Computed values

Crystal & System & Method & Remark & Result \\
\hline
vacant N site close to the coherent, pseudomorphic Al$_{0.5}$Ga$_{0.5}$N/GaN(0001) interface & 3.5 Å into the Al0.5Ga0.5N from interface 1, the Ga face, (0001), of GaN against Al0.5Ga0.5N, at a site bonded to 2 Al + 2 Ga & HSE06 & one site in one model; a metastable level; this method missed its lab check & transition level above valence band of GaN (+3/+2) 0.73 eV; transition level below conduction band of GaN (+3/+2) 2.48 eV; transition level above valence band of Al0.5Ga0.5N (+3/+2) 1.02 eV; transition level below conduction band of Al0.5Ga0.5N (+3/+2) 3.13 eV; transition level above valence band of GaN (+2/+1) 0.54 eV; transition level below conduction band of GaN (+2/+1) 2.67 eV \\
interstitial oxygen close to the interface between Al$_{2}$SiO$_{5}$ and GaN(0001) & 4.6 Å into the amorphous Al2SiO5 from interface 2, the N face, (000-1), of GaN against Al2SiO5, bonded to 2 Al + 1 O at charge 0, bonded to 2 Al at charge -2 & TASK & one site in one model; a metastable level in HSE06; its depth differs with its charge; the same calculation in HSE06 missed its lab check & transition level above valence band of GaN (0/-1) 0.50 eV \\
nitrogen dangling bond with three Ga neighbours plus an added F atom, near the interface of an Al$_{2}$O$_{3}$ on GaN(0001) stack & 1.3 Å into the GaN from interface 2, the N face, (000-1), of GaN against Al2O3 & HISS & one site in one model; a lower structure may be missing; the passivant doesn't stay bonded at the defect; the defect moves or rebonds away from this site; its depth differs with its charge; the same calculation in HSE06 missed its lab check & transition level above valence band of GaN (-1/-2) 2.49 eV \\
interstitial hydrogen close to the interface between HfO$_{2}$ and GaN(0001) & 2.5 Å into the GaN from interface 1, the Ga face, (0001), of GaN against HfO2, bonded to 1 N at charge +1, bonded to 3 Ga at charge -1 & HISS & one site in one model; a metastable level in HSE06; the same calculation in HSE06 missed its lab check & transition level above valence band of GaN (0/-1) 2.34 eV \\
an O vacancy with added 2 H near the interface of SiO2 on GaN(1-100) & 0.7 Å into the amorphous SiO2 from interface 1 & HISS & one site in one model; a metastable level in HSE06; the passivant doesn't stay bonded at the defect; the same calculation in HSE06 missed its lab check & transition level above valence band of GaN (+4/+3) 1.76 eV \\
an N vacancy near the interface of Si3N4 on the polar faces of GaN & 1.4 Å into the GaN from interface 1, the Ga face, (0001), of GaN against Si3N4 & TASK & one site in one model; one charge is only metastable; the defect moves or rebonds away from this site; the same calculation in HSE06 missed its lab check & transition level above valence band of GaN (-1/-3) 3.53 eV \\
Si on Ga's site with added H near the interface of pseudomorphic Al0.25Ga0.75N on GaN(0001) & 4.2 Å into the Al0.25Ga0.75N from interface 1, the Ga face, (0001), of GaN against Al0.25Ga0.75N & r2SCAN & one site in one model; the passivant doesn't stay bonded at the defect; its depth differs with its charge; the same calculation in HSE06 missed its lab check & transition level above valence band of GaN (+2/0) 1.84 eV \\